First-principles data

HSE06 gives a substitutional W impurity at the Hf site complexed with a substitutional Sr impurity at the Hf site (W_{Hf}–Sr_{Hf}) in HfO4Zr [Pc] (ordered alloy, lowest-energy configuration for each charge state) (remark: the supercell may bias an open shell's anisotropy; it may have changed its form; not checked against measurements) a change in formation energy at +2% biaxial strain in the (001) plane (charge -1, Fermi level at the valence band top) of -365 meV.